First-principles data

1. HfO2(100) [P4_2/nmc] covered by CuAl(11-2) [C2/m]: r2SCAN+rVV10 (remark: this method failed a lab check: work of separation) W_sep 1.56 J m⁻²
2. RbSmS2(0001) [R-3m] covered by Cs2P3(111) [Fmmm]: r2SCAN+rVV10 W_sep 0.325 J m⁻², minimum interfacial distance 3.25 angstrom, dipole potential step across the interface 1.92 eV
3. RuTe2(100) [Pa-3] covered by Xe(100) [Fm-3m]: r2SCAN+rVV10 W_sep 0.241 J m⁻², minimum interfacial distance 3.44 angstrom, dipole potential step across the interface -0.705 eV
4. Pnnm CuSe2(001) on Pmmn Cu3Al(001): r2SCAN+rVV10 W_sep 1.83 J m⁻², minimum interfacial distance 2.37 angstrom, contact potential 0.710 eV